Calculations on a 2D form of HfSeTe [P3m1] (1 layer) with optB88-vdW yield an electronic density of states near the Fermi level (within about 0.2 eV) of 0.210 states/eV per atom.

With AM05, we obtain for neutral V(Sn) in ordered Sn0.5Ge0.5O2 [Pmn21] (24-atom cell) a total magnetic moment per cell of 4 μ_B and a largest atomic spin magnetic moment of 0.575 μ_B.

With PBEsol, we obtain for neutral V(Ga) in ordered Sc0.5Ga0.5N [Pmmn] (32-atom cell, from the pure elements) (remark: doubtful: it includes the strain energy of another functional's geometry) a defect formation energy of 5.6 eV.

With revTPSS, we obtain for Cs2PdHgI3Cl3 [Fmm2] (remark: doubtful: it includes the strain energy of another functional's geometry) a Cs2PdHgCl6–Cs2PdHgI6 mixing energy (I4/mmm endmembers as reference) of 17.43 meV atom⁻¹.

With PBE, we obtain for ZrCuInBi [P4/nmm] a V/N of 21 Å^3/atom.

Calculations on the (001) facet of BaAg2SnS4 [I222] (4.2 Å film) with HSE06@PBE yield a computed E_g^dir of 3.054 eV.

Calculations on the (11-20) facet of ordered Cd0.5Hg0.5Se [P3m1] (8.8 Å film) with PBE yield a computed E_gap of 1.1 eV.

Calculations on a 2D form of carbon [R-3m] (2 layers) with rev-vdW-DF2 yield an energy of cleavage of 0.4 J/m^2.